Relaxed structures from a DFT study of N on Te's site in Mg3CdTe4 (P-43m)

They can include metastable forms and reference structures, such as a clean host or a free molecule. Learned potentials proposed many of the starting structures, and made any amorphous part.

A periodic cell (Cd6Mg18NTe23, charge -1), relaxed in r2SCAN+rVV10:
48
Lattice="6.4584 -6.4584 6.4584 6.4584 -6.4584 -6.4584 6.4584 12.9167 0" pbc="T T T"
Cd 6.871 -6.056 -6.058
Te 11.17 -1.754 -4.861
Te 11.398 4.948 -4.867
N 8.151 -4.772 -4.78
Mg 9.282 -6.04 -3.658
Mg 6.877 -3.639 -3.66
Mg 9.659 -0.035 -3.254
Mg 12.942 3.27 -3.252
Mg 12.885 -3.254 -3.24
Mg 6.39 3.191 -3.17
Mg 9.725 6.481 -3.237
Te 8.155 -7.966 -1.776
Te 11.17 -4.878 -1.754
Te 4.951 -4.766 -1.767
Te 8.049 -1.759 -1.76
Te 11.279 1.638 -1.669
Te 14.55 -1.629 -1.642
Te 8.094 4.818 -1.641
Te 11.407 -11.31 -1.513
Te 1.608 -1.514 -1.514
Te 4.705 1.654 -1.519
Mg 9.728 -9.592 -0.078
Cd 12.84 -6.492 -0.08
Cd 6.477 -6.446 -0.056
Mg 3.301 -3.218 -0.074
Cd 6.41 -0.12 -0.086
Mg 9.677 -3.245 -0.041
Mg 16.176 -3.169 0.049
Cd 12.926 0.032 0.022
Mg 9.675 3.196 0.026
Cd 6.418 6.397 0.046
Mg 2.823 2.807 0.405
Te 14.497 -4.814 1.612
Te 11.269 -1.64 1.636
Te 8.065 1.541 1.623
Te 14.571 1.717 1.63
Te 11.296 4.836 1.631
Te 8.135 8.077 1.616
Te 11.391 -8.193 1.68
Te 8.094 -4.827 1.661
Te 4.701 -1.551 1.68
Mg 9.742 -6.515 3.243
Mg 6.406 -3.177 3.245
Mg 9.652 -0.068 3.304
Mg 12.94 3.296 3.303
Mg 9.759 6.496 3.289
Te 8.126 -1.767 4.947
Te 11.273 1.633 4.853

A periodic cell (Cd6Mg18NTe23, charge +1), relaxed in r2SCAN+rVV10 with forces of up to 0.18 eV/Å left:
48
Lattice="6.4584 -6.4584 6.4584 6.4584 -6.4584 -6.4584 6.4584 12.9167 0" pbc="T T T"
Te 11.23 4.814 -4.793
Te 8.043 1.534 -4.683
N 8.473 -3.972 -3.961
Mg 6.437 -3.629 -3.637
Mg 9.906 -0.095 -3.388
Mg 9.622 6.534 -3.269
Mg 9.362 -5.708 -3.221
Mg 12.968 3.261 -3.232
Mg 6.34 3.164 -3.132
Te 8.547 -2.435 -2.416
Te 8.075 -7.847 -1.775
Te 11.198 -11.168 -1.697
Te 4.819 -4.793 -1.688
Te 11.308 1.603 -1.675
Te 8.113 4.788 -1.725
Te 11.529 -4.938 -1.642
Te 14.637 -1.618 -1.577
Te 4.545 1.754 -1.443
Mg 9.575 -9.512 -0.086
Mg 9.851 -3.44 -0.066
Mg 9.69 3.203 -0.06
Cd 6.555 6.51 -0.15
Mg 3.286 -3.137 -0.006
Cd 12.893 -0.044 -0.003
Cd 12.856 6.469 -0.002
Cd 12.986 -6.606 0.073
Mg 16.06 -3.33 0.099
Cd 6.042 0.379 0.399
Mg 2.941 3.19 0.763
Te 14.522 1.683 1.536
Te 5.095 4.787 1.54
Te 8.041 -4.761 1.604
Te 11.244 -1.702 1.609
Te 11.225 4.829 1.611
Te 8.101 8.154 1.557
Te 11.24 -8.141 1.67
Te 8.217 1.526 1.654
Te 4.565 -1.449 1.824
Mg 9.652 -6.396 3.235
Mg 6.441 -3.091 3.218
Mg 12.848 3.177 3.158
Mg 9.625 6.496 3.168
Mg 6.625 3.228 3.262
Mg 9.681 -0.187 3.362
Te 14.528 4.788 4.748
Te 11.222 1.629 4.822
Te 8.158 -1.851 5.041
Cd 12.426 6.062 5.982

A periodic cell (Cd6Mg18NTe23, charge +3), relaxed in r2SCAN+rVV10 with forces of up to 0.17 eV/Å left:
48
Lattice="6.4584 -6.4584 6.4584 6.4584 -6.4584 -6.4584 6.4584 12.9167 0" pbc="T T T"
Te 11.205 4.855 -4.724
Te 11.238 -1.842 -4.556
N 8.443 -4.171 -4.122
Mg 6.401 -3.854 -3.82
Mg 9.912 0.503 -3.628
Mg 9.368 -5.906 -3.308
Mg 12.952 3.327 -3.169
Mg 9.592 6.542 -3.173
Mg 13.161 -3.383 -3.011
Te 9.016 -2.541 -2.966
Te 8.111 -7.887 -1.718
Te 11.503 -5.114 -1.651
Te 4.896 -4.781 -1.679
Te 11.233 -11.152 -1.632
Te 14.594 -1.519 -1.619
Te 11.291 1.685 -1.616
Te 8.011 4.806 -1.593
Te 4.584 1.675 -1.45
Cd 6.71 6.858 -0.286
Mg 9.594 -9.538 -0.003
Mg 10.036 -3.57 0.034
Mg 3.303 -3.137 -0.042
Cd 12.913 0.013 0.028
Mg 9.683 3.268 0.026
Cd 12.887 6.442 0.006
Cd 12.973 -6.735 0.093
Mg 16.008 -3.15 0.09
Cd 6.075 0.344 0.439
Mg 2.811 2.871 0.475
Te 8.066 -4.752 1.573
Te 14.31 -4.742 1.632
Te 11.22 -1.635 1.587
Te 14.505 1.69 1.62
Te 11.243 4.871 1.648
Te 8.114 8.222 1.636
Te 8.209 1.555 1.674
Te 11.294 -8.194 1.77
Te 4.59 -1.502 1.8
Mg 9.614 -6.433 3.229
Mg 6.449 -3.127 3.214
Mg 12.808 3.196 3.198
Mg 9.682 6.547 3.188
Mg 12.707 -3.191 3.359
Mg 9.653 -0.174 3.357
Te 14.504 4.787 4.779
Te 11.111 1.673 4.873
Te 8.175 -1.872 5.016
Cd 12.417 6.055 6.031

A periodic cell (Cd6Mg18NTe23, charge +2, atomic moments summing to 0.6 μB), relaxed in r2SCAN+rVV10 with forces of up to 0.13 eV/Å left:
48
Lattice="6.4584 -6.4584 6.4584 6.4584 -6.4584 -6.4584 6.4584 12.9167 0" pbc="T T T"
Te 11.198 4.832 -4.747
N 8.505 -4.024 -4
Mg 6.449 -3.699 -3.709
Mg 9.876 0.164 -3.534
Mg 9.392 -5.809 -3.256
Mg 12.967 3.286 -3.218
Mg 9.599 6.561 -3.216
Mg 6.289 3.223 -3.114
Te 8.813 -2.481 -2.609
Te 8.095 -7.866 -1.752
Te 11.21 -11.167 -1.672
Te 11.543 -5 -1.669
Te 4.881 -4.773 -1.683
Te 11.296 1.621 -1.676
Te 8.056 4.811 -1.663
Te 14.62 -1.568 -1.59
Te 4.556 1.729 -1.431
Mg 9.588 -9.531 -0.052
Mg 9.687 3.225 -0.055
Cd 6.526 6.547 -0.074
Mg 9.921 -3.508 -0.04
Mg 3.275 -3.143 -0.035
Cd 12.888 -0.02 0.012
Cd 12.861 6.431 0.012
Cd 12.977 -6.661 0.066
Mg 16.042 -3.257 0.081
Cd 6.051 0.369 0.432
Mg 2.929 3.096 0.644
Te 8.047 -4.761 1.581
Te 11.214 -1.676 1.591
Te 8.227 1.538 1.647
Te 14.506 1.69 1.566
Te 5.013 4.734 1.633
Te 11.22 4.823 1.629
Te 8.099 8.174 1.575
Te 11.27 -8.153 1.718
Te 14.398 -4.828 1.699
Te 4.565 -1.479 1.809
Mg 9.63 -6.4 3.241
Mg 6.439 -3.114 3.214
Mg 12.828 3.171 3.194
Mg 9.644 6.522 3.167
Mg 6.679 3.184 3.309
Mg 9.669 -0.169 3.366
Te 14.505 4.798 4.763
Te 11.19 1.624 4.87
Te 8.162 -1.863 5.025
Cd 12.402 6.051 6.019

A periodic cell (Cd6Mg18NTe23, charge -2, atomic moments summing to 0.4 μB), relaxed in r2SCAN+rVV10 with forces of up to 0.22 eV/Å left:
48
Lattice="6.4584 -6.4584 6.4584 6.4584 -6.4584 -6.4584 6.4584 12.9167 0" pbc="T T T"
Cd 6.936 -6.015 -6.022
Te 11.194 -1.722 -4.858
Te 11.349 4.9 -4.875
N 8.199 -4.707 -4.717
Mg 9.297 -5.997 -3.625
Mg 6.911 -3.609 -3.628
Mg 12.923 3.285 -3.254
Mg 12.869 -3.246 -3.231
Mg 9.661 -0.045 -3.238
Mg 6.385 3.181 -3.164
Mg 9.729 6.464 -3.244
Te 8.147 -7.975 -1.757
Te 4.93 -4.762 -1.756
Te 11.193 -4.868 -1.708
Te 8.039 -1.724 -1.717
Te 11.28 1.637 -1.659
Te 11.355 -11.313 -1.551
Te 1.592 -1.563 -1.568
Te 14.547 -1.644 -1.647
Te 8.09 4.819 -1.642
Te 4.697 1.658 -1.53
Mg 9.713 -9.613 -0.081
Cd 12.835 -6.513 -0.065
Cd 6.466 -6.44 -0.067
Mg 3.289 -3.196 -0.083
Cd 6.407 -0.085 -0.056
Mg 9.664 -3.242 -0.037
Cd 12.925 0.009 0.015
Mg 9.677 3.21 0.023
Mg 16.151 -3.199 0.065
Cd 6.428 6.421 0.054
Mg 2.832 2.841 0.449
Te 14.487 -4.845 1.634
Te 11.256 -1.644 1.644
Te 8.074 1.582 1.643
Te 14.557 1.685 1.621
Te 11.292 4.842 1.626
Te 8.129 8.109 1.612
Te 11.366 -8.201 1.681
Te 8.083 -4.824 1.653
Te 4.702 -1.545 1.687
Mg 9.722 -6.526 3.239
Mg 6.381 -3.188 3.243
Mg 9.64 -0.058 3.308
Mg 12.939 3.273 3.281
Mg 9.734 6.507 3.273
Te 11.264 1.635 4.848
Te 8.116 -1.762 4.926

A periodic cell (Cd6Mg18NTe23, atomic moments summing to 0.6 μB), relaxed in r2SCAN+rVV10 with forces of up to 0.17 eV/Å left:
48
Lattice="6.4584 -6.4584 6.4584 6.4584 -6.4584 -6.4584 6.4584 12.9167 0" pbc="T T T"
Te 11.225 -1.691 -4.825
Te 11.223 4.771 -4.803
N 8.459 -4.452 -4.46
Mg 9.397 -6.009 -3.524
Mg 6.913 -3.488 -3.523
Mg 9.665 -0.017 -3.235
Mg 6.363 3.175 -3.161
Mg 12.983 3.214 -3.244
Mg 9.665 6.51 -3.222
Te 8.148 -7.969 -1.794
Te 4.949 -4.783 -1.784
Te 11.22 -4.854 -1.686
Te 8.076 -1.688 -1.674
Te 14.542 -1.662 -1.654
Te 11.281 1.645 -1.67
Te 8.088 4.792 -1.662
Te 4.663 1.654 -1.515
Cd 12.826 -6.553 -0.074
Cd 6.368 -0.08 -0.063
Cd 12.9 6.429 -0.082
Mg 9.655 -9.582 -0.04
Mg 3.338 -3.274 -0.041
Mg 16.043 -3.308 0.036
Mg 9.68 -3.247 -0.011
Cd 12.875 -0.036 -0.028
Mg 9.648 3.172 0.015
Cd 6.384 6.382 -0.049
Mg 2.948 2.938 0.444
Te 8.068 8.073 1.522
Te 8.064 -4.854 1.617
Te 14.425 -4.893 1.648
Te 8.045 1.536 1.623
Te 14.548 1.635 1.556
Te 11.27 4.81 1.602
Te 11.368 -8.226 1.689
Te 11.258 -1.655 1.652
Te 4.678 -1.544 1.685
Mg 9.747 -6.464 3.179
Mg 6.452 -3.16 3.171
Mg 6.435 3.19 3.215
Mg 12.883 3.161 3.177
Mg 9.617 6.441 3.15
Mg 9.61 -0.097 3.286
Te 11.204 8.142 4.733
Te 11.218 1.616 4.814
Te 14.595 4.755 4.75
Te 8.113 -1.8 4.95
Cd 12.494 6.056 6.008

A periodic cell (Cd6Mg18NTe23, atomic moments summing to 0.6 μB), relaxed in r2SCAN+rVV10:
48
Lattice="6.4584 -6.4584 6.4584 6.4584 -6.4584 -6.4584 6.4584 12.9167 0" pbc="T T T"
Cd 6.868 -6.044 -6.068
Te 11.169 -1.751 -4.861
Te 11.397 4.956 -4.864
N 8.147 -4.762 -4.782
Mg 9.274 -6.026 -3.67
Mg 6.879 -3.637 -3.672
Mg 12.944 3.271 -3.264
Mg 12.879 -3.253 -3.234
Mg 9.656 -0.036 -3.249
Mg 6.382 3.198 -3.155
Mg 9.718 6.485 -3.243
Te 8.16 -7.948 -1.776
Te 4.959 -4.754 -1.768
Te 11.151 -4.884 -1.735
Te 8.033 -1.764 -1.745
Te 11.279 1.64 -1.667
Te 14.538 -1.631 -1.63
Te 8.097 4.82 -1.631
Te 11.402 -11.308 -1.507
Te 1.6 -1.508 -1.505
Te 4.691 1.652 -1.504
Mg 9.717 -9.593 -0.087
Cd 12.846 -6.477 -0.08
Mg 3.296 -3.212 -0.08
Cd 6.414 -0.106 -0.087
Cd 6.477 -6.437 -0.046
Mg 9.666 -3.242 -0.022
Cd 12.912 0.031 0.026
Mg 9.678 3.197 0.03
Cd 6.418 6.395 0.05
Mg 16.173 -3.162 0.059
Mg 2.815 2.81 0.412
Te 14.482 -4.821 1.629
Te 11.264 -1.639 1.646
Te 8.056 1.534 1.64
Te 14.565 1.725 1.634
Te 11.298 4.842 1.632
Te 8.144 8.082 1.618
Te 11.384 -8.194 1.691
Te 8.086 -4.819 1.67
Te 4.694 -1.539 1.697
Mg 9.723 -6.506 3.24
Mg 6.4 -3.184 3.244
Mg 9.655 -0.067 3.32
Mg 12.928 3.297 3.309
Mg 9.754 6.489 3.293
Te 11.269 1.636 4.872
Te 8.116 -1.772 4.965

A periodic cell (Cd12Mg36NTe47, charge -1), relaxed in r2SCAN+rVV10:
96
Lattice="6.4584 12.9167 6.4584 6.4584 6.4584 -12.9167 -6.4584 12.9167 -6.4584" pbc="T T T"
Mg 0.009 16.204 -16.163
Te 1.67 17.865 -14.678
Te 4.815 27.463 -14.556
Te 4.824 14.551 -14.545
Mg 3.188 16.213 -12.985
Cd -0.013 19.363 -12.976
Mg 3.215 22.586 -12.981
Mg 3.293 9.687 -12.904
Cd 0.004 12.925 -12.912
Cd 6.454 12.872 -12.914
Mg -3.215 16.153 -12.924
Cd 6.448 25.826 -12.924
Te 1.646 14.571 -11.267
Te -1.63 17.744 -11.276
Te 4.812 17.75 -11.293
Te 1.627 20.997 -11.301
Te 8.091 20.98 -11.281
Te 4.81 24.171 -11.307
Te 8.088 27.458 -11.282
Te 4.95 11.163 -11.231
Mg 6.887 9.281 -10.101
Mg 3.295 6.467 -9.702
Mg -0.008 9.694 -9.676
Mg 3.292 12.855 -9.727
Mg 6.47 16.161 -9.698
Mg 3.197 19.358 -9.685
Mg -0.013 22.572 -9.689
Mg 6.454 22.598 -9.693
Mg 3.238 25.83 -9.707
Mg -3.242 12.919 -9.624
Mg -0.076 16.101 -9.618
Mg 9.753 19.414 -9.619
Te 4.957 8.135 -8.228
Te 8.064 11.167 -8.218
Te 1.644 11.283 -8.088
Te 4.837 14.545 -8.111
Te 1.602 17.728 -8.07
Te 8.11 17.75 -8.083
Te 4.806 21.003 -8.094
Te 1.631 24.192 -8.103
Te 8.097 24.177 -8.076
Te 4.839 27.478 -8.116
Te -1.765 14.59 -7.961
Te 11.404 20.958 -7.967
Cd 0.011 6.462 -6.455
Mg 3.3 9.639 -6.53
Cd 6.506 12.847 -6.546
Cd -0.059 12.893 -6.464
Mg 3.223 16.12 -6.464
Cd 6.467 19.382 -6.452
Mg -3.239 9.734 -6.443
Mg 9.773 16.214 -6.437
Cd -0.089 19.304 -6.402
Mg 3.205 22.589 -6.438
Cd -6.043 13.326 -6.051
Mg -3.638 15.733 -6.036
Te 8.12 14.543 -4.886
Te -1.759 17.618 -4.856
Te 11.412 17.867 -4.884
Te 1.655 8.103 -4.808
Te 4.843 11.27 -4.85
Te -1.758 11.4 -4.775
Te 1.614 14.536 -4.828
N -4.764 14.606 -4.768
Te 4.817 17.735 -4.828
Te 1.575 21.003 -4.797
Te 8.101 21.021 -4.816
Te 4.803 24.211 -4.814
Mg -3.639 13.339 -3.639
Mg -0.065 9.744 -3.265
Mg 3.231 12.9 -3.253
Mg 6.483 16.134 -3.253
Mg 0.01 3.221 -3.166
Mg -3.225 6.446 -3.223
Mg 3.188 6.384 -3.159
Mg -0.061 16.129 -3.24
Mg -3.225 19.325 -3.229
Mg 3.21 19.368 -3.223
Mg 0.019 22.668 -3.143
Te -1.748 14.505 -1.751
Te 4.826 14.549 -1.65
Te 8.11 17.753 -1.656
Te 4.8 8.078 -1.614
Te 1.624 11.285 -1.641
Te 1.612 17.713 -1.644
Te 4.803 21.013 -1.622
Te 1.681 4.7 -1.501
Te 1.579 24.312 -1.504
Cd -0.068 12.951 -0.067
Mg 3.221 9.7 0.018
Cd 6.465 12.921 0.005
Mg 3.224 16.139 0.001
Te 1.64 8.082 1.641
Te 8.103 14.56 1.641
Te 4.843 17.72 1.641
Te 4.835 11.294 1.655

A periodic cell (Cd12Mg36NTe47, charge +1), relaxed in r2SCAN+rVV10:
96
Lattice="6.4584 12.9167 6.4584 6.4584 6.4584 -12.9167 -6.4584 12.9167 -6.4584" pbc="T T T"
N 2.041 21.873 -16.891
Mg 2.972 20.136 -16.171
Mg 3.25 12.921 -16.123
Mg 0.103 16.191 -16.1
Te 2.102 23.427 -15.335
Te 1.69 17.984 -14.668
Te 4.791 14.608 -14.536
Mg 3.164 16.26 -12.967
Mg 3.449 22.432 -13
Cd 0.016 12.957 -12.89
Mg -3.216 16.156 -12.9
Cd -0.032 19.362 -12.907
Te 1.699 21.015 -11.356
Te 4.836 24.201 -11.363
Te 4.843 11.223 -11.305
Te 1.606 14.624 -11.252
Te 4.874 17.708 -11.296
Te -1.662 17.76 -11.239
Mg 6.476 9.279 -10.122
Mg 0.009 9.718 -9.657
Mg 3.184 12.859 -9.733
Mg 6.559 16.147 -9.73
Mg 3.283 19.379 -9.744
Mg 0.123 22.586 -9.696
Mg 6.468 22.602 -9.735
Mg 3.317 25.8 -9.665
Mg -3.177 13.015 -9.606
Mg -0.135 16.101 -9.568
Te 4.848 8.082 -8.177
Te 4.842 14.543 -8.205
Te 1.7 17.699 -8.195
Te 8.151 17.749 -8.103
Te 4.848 21.018 -8.118
Te 1.7 24.203 -8.079
Te 8.058 24.218 -8.109
Te 4.861 27.515 -8.101
Te 1.58 11.342 -8.037
Te -1.863 14.692 -7.816
Cd 0.157 19.411 -6.596
Mg 3.192 9.65 -6.526
Mg 3.253 16.144 -6.511
Mg 9.695 16.098 -6.497
Cd 6.474 19.374 -6.489
Mg 9.62 22.634 -6.457
Cd 0.013 6.492 -6.393
Cd -0.114 12.976 -6.404
Mg 3.316 22.636 -6.435
Mg -3.159 9.754 -6.349
Cd 6.111 13.219 -6.163
Mg -3.469 16.137 -5.699
Te 1.749 14.499 -4.862
Te -1.333 17.736 -4.895
Te 4.869 17.712 -4.86
Te 1.739 20.984 -4.851
Te 1.62 8.137 -4.752
Te 4.858 11.176 -4.848
Te 8.148 14.523 -4.805
Te 11.245 17.693 -4.771
Te 8.067 21.02 -4.822
Te 4.843 24.266 -4.769
Te -1.851 11.558 -4.685
Mg -3.007 19.305 -3.411
Mg -0.126 9.815 -3.267
Mg 0.045 22.512 -3.285
Mg 3.265 12.843 -3.227
Mg 6.478 16.15 -3.212
Mg 0.226 16.158 -3.219
Mg 3.34 19.388 -3.221
Mg 9.621 19.382 -3.209
Mg 0.128 3.276 -3.147
Mg 3.188 6.424 -3.125
Te 4.893 8.098 -1.677
Te 1.701 11.186 -1.656
Te -1.349 14.483 -1.662
Te 4.869 14.499 -1.655
Te 1.695 24.129 -1.681
Te 8.074 17.744 -1.598
Te 1.797 17.759 -1.588
Te -1.613 20.952 -1.646
Te 4.851 21.06 -1.573
Te 1.725 4.733 -1.387
Cd -0.027 6.479 -0.031
Mg 3.296 9.633 0.006
Cd 0.138 12.8 0.024
Cd 6.512 12.91 0.015
Mg 3.349 16.121 0.035
Cd 0.096 19.367 -0.017
Te 1.7 8.029 1.633
Te 4.877 11.258 1.641
Te 1.687 14.551 1.627
Te 8.119 14.561 1.663
Te 4.893 17.728 1.716
Te 1.667 21.024 1.652
Mg 3.273 12.922 3.195
Te 4.833 14.605 4.831
Cd 6.079 12.473 6.052

A periodic cell (Cd12Mg36NTe47, charge +3), relaxed in r2SCAN+rVV10:
96
Lattice="6.4584 12.9167 6.4584 6.4584 6.4584 -12.9167 -6.4584 12.9167 -6.4584" pbc="T T T"
N 1.99 21.586 -17.07
Mg 2.963 19.838 -16.283
Mg 0.059 16.105 -16.123
Te 2.469 23.213 -15.844
Te 1.674 17.846 -14.682
Te 4.769 14.553 -14.585
Mg 3.17 16.174 -12.965
Cd -0.034 19.25 -12.955
Mg 3.559 22.234 -12.966
Cd 0.01 12.912 -12.918
Te 1.644 20.973 -11.412
Te 4.797 24.137 -11.408
Te 4.892 11.159 -11.296
Te 1.616 14.55 -11.254
Te -1.667 17.689 -11.279
Te 4.827 17.669 -11.287
Mg 6.409 9.011 -10.384
Mg 3.245 19.357 -9.767
Mg 3.183 6.486 -9.666
Mg 3.204 12.806 -9.731
Mg -3.183 12.99 -9.663
Mg 6.512 16.164 -9.694
Mg 0.077 22.561 -9.739
Mg 6.437 22.561 -9.741
Mg 3.275 25.721 -9.675
Mg -0.14 16.046 -9.631
Te 4.95 8.093 -8.201
Te 4.836 14.505 -8.204
Te 1.651 17.643 -8.175
Te 1.607 11.258 -8.078
Te 8.14 17.746 -8.112
Te 4.793 20.988 -8.126
Te 11.284 21.051 -8.084
Te 1.659 24.121 -8.087
Te 8.043 24.172 -8.133
Te 4.834 27.433 -8.13
Te -1.805 14.61 -7.848
Cd 0.409 19.683 -6.827
Mg 3.21 9.599 -6.547
Mg 3.286 16.125 -6.505
Mg 9.663 16.151 -6.456
Cd 6.465 19.382 -6.508
Mg 9.604 22.622 -6.463
Mg 3.231 29.011 -6.489
Cd 0.016 6.439 -6.431
Mg -3.185 9.657 -6.397
Cd -0.066 12.85 -6.446
Mg 3.295 22.608 -6.421
Cd 6.099 13.242 -6.128
Mg -3.599 15.814 -5.987
Te 4.826 11.158 -4.868
Te 1.702 14.494 -4.92
Te 4.896 17.682 -4.878
Te 1.638 8.073 -4.789
Te -1.824 11.437 -4.765
Te 8.169 14.5 -4.804
Te 11.267 17.711 -4.758
Te 1.709 20.95 -4.762
Te 8.07 20.996 -4.836
Te 4.834 24.228 -4.782
Te -1.745 17.517 -4.413
Mg -0.114 9.725 -3.306
Mg 3.261 12.871 -3.274
Mg 0.056 22.607 -3.256
Mg 0.096 3.218 -3.211
Mg 3.166 6.332 -3.191
Mg 6.511 16.136 -3.216
Mg 3.365 19.289 -3.22
Mg 6.444 22.584 -3.224
Mg 0.275 15.909 -3.033
Te 1.689 11.185 -1.752
Te 4.825 8.042 -1.7
Te -1.403 14.217 -1.679
Te 4.869 14.493 -1.683
Te 1.723 24.157 -1.663
Te 1.773 17.697 -1.601
Te 8.112 17.737 -1.623
Te -1.556 21.032 -1.575
Te 4.841 20.994 -1.606
Te 1.707 4.656 -1.435
Cd -0.097 6.373 -0.133
Mg 3.28 9.713 -0.078
Cd 6.496 12.883 -0.029
Mg 3.351 16.077 0.031
Cd 0.101 19.287 -0.002
Cd 0.189 12.673 0.078
Te 1.542 8.139 1.451
Te 4.856 11.248 1.622
Te 1.663 14.521 1.61
Te 8.104 14.517 1.621
Te 1.642 20.973 1.627
Te 4.885 17.701 1.681
Mg 3.569 7.049 2.798
Mg 3.258 12.918 3.191
Mg 3.222 19.321 3.214
Cd 6.064 12.452 6.033

A periodic cell (Cd12Mg36NTe47, atomic moments summing to 0.6 μB), relaxed in r2SCAN+rVV10:
96
Lattice="6.4584 12.9167 6.4584 6.4584 6.4584 -12.9167 -6.4584 12.9167 -6.4584" pbc="T T T"
Mg 2.961 19.844 -16.41
Mg 0.071 16.169 -16.11
Mg 3.245 25.836 -16.126
Te 1.69 17.893 -14.67
Te 4.779 21.034 -14.591
Te 4.827 14.575 -14.543
Mg 3.188 16.218 -12.975
Cd 6.404 19.376 -12.967
Cd 0.018 12.946 -12.9
Cd 6.448 12.895 -12.919
Mg -3.209 16.17 -12.912
Cd -0.008 19.37 -12.943
Mg 3.243 22.618 -12.907
Mg 3.247 9.737 -12.847
Te 8.094 14.547 -11.274
Te 1.655 14.572 -11.261
Te -1.631 17.75 -11.258
Te 4.808 17.746 -11.29
Te 1.632 21.007 -11.285
Te 4.838 24.21 -11.261
Te 4.976 11.167 -11.22
Mg 6.93 9.432 -9.95
Mg 0.01 9.71 -9.673
Mg 3.294 12.86 -9.722
Mg -3.185 12.985 -9.681
Mg 6.449 16.144 -9.702
Mg 3.208 19.366 -9.684
Mg -0.006 22.586 -9.686
Mg 6.468 22.61 -9.671
Mg 3.241 25.841 -9.674
Mg 3.25 6.531 -9.648
Mg -0.065 16.102 -9.619
Te 4.978 8.153 -8.215
Te 8.114 11.25 -8.123
Te 1.656 11.289 -8.084
Te 4.825 14.545 -8.104
Te 1.618 17.719 -8.089
Te 8.091 17.748 -8.095
Te 4.817 21.012 -8.095
Te 1.637 24.196 -8.094
Te 8.111 24.204 -8.067
Te 4.845 27.498 -8.097
Te -1.76 14.606 -7.944
Mg 3.299 9.645 -6.518
Cd -0.031 12.907 -6.463
Cd 6.454 12.872 -6.499
Mg 3.224 16.13 -6.456
Mg 9.647 16.119 -6.452
Cd -0.05 19.323 -6.457
Cd 6.453 19.386 -6.454
Cd 0.026 6.485 -6.447
Mg -3.184 9.705 -6.391
Mg 3.231 22.608 -6.45
Mg -3.494 15.881 -5.995
Te 1.655 8.112 -4.803
Te 4.824 11.264 -4.832
Te -1.756 11.432 -4.763
Te 1.623 14.548 -4.821
Te 8.076 14.52 -4.826
Te -1.676 17.701 -4.8
Te 4.827 17.74 -4.823
Te 11.26 17.723 -4.784
Te 1.631 20.973 -4.846
Te 8.092 21.022 -4.818
Te 4.826 24.219 -4.813
N -4.455 14.923 -4.457
Mg -0.059 9.754 -3.266
Mg 0.006 22.571 -3.276
Mg 0.071 3.276 -3.22
Mg 3.186 6.396 -3.156
Mg -3.208 6.463 -3.212
Mg 3.226 12.91 -3.245
Mg 0.003 16.16 -3.21
Mg 6.47 16.153 -3.228
Mg 3.243 19.382 -3.219
Te 1.687 24.171 -1.673
Te 4.804 8.083 -1.627
Te 1.624 11.286 -1.645
Te 4.824 14.556 -1.644
Te 1.655 17.752 -1.622
Te 8.115 17.763 -1.641
Te -1.621 21.038 -1.621
Te 4.828 21.035 -1.618
Te 1.687 4.706 -1.479
Mg 3.21 9.684 -0.002
Cd 6.463 12.924 -0.012
Mg 3.248 16.154 0.007
Cd 0.007 19.378 0.007
Te 4.826 11.29 1.63
Te 1.598 14.563 1.594
Te 8.102 14.562 1.624
Te 4.854 17.748 1.646
Te 1.651 21.012 1.647
Mg 3.177 12.921 3.174
Te 4.777 14.61 4.772
Cd 6.093 12.566 6.072
